Task: estimate the scalar-relativistic r2SCAN result for an isolated neutral In–Tl atom pair (putative electronic ground state).
Answer: E(HOMO) at a distance of 0.4 Å -2.97 eV, E(HOMO) at a distance of 0.45 Å -5.23 eV, E(HOMO) at a distance of 0.5 Å -5.97 eV, E(HOMO) at a distance of 0.6 Å -2.51 eV, E(HOMO) at a distance of 0.7 Å -4.04 eV and E(HOMO) at a distance of 0.8 Å -5.33 eV

Task: estimate the scalar-relativistic r2SCAN result for an isolated neutral N–Hf atom pair (putative electronic ground state).
Answer: E(HOMO) at a distance of 0.2 Å -5.75 eV, E(HOMO) at a distance of 0.25 Å -5.96 eV, E(HOMO) at a distance of 0.3 Å -5.05 eV, E(HOMO) at a distance of 0.35 Å -3.81 eV, E(HOMO) at a distance of 0.4 Å -2.84 eV and E(HOMO) at a distance of 0.45 Å -3.60 eV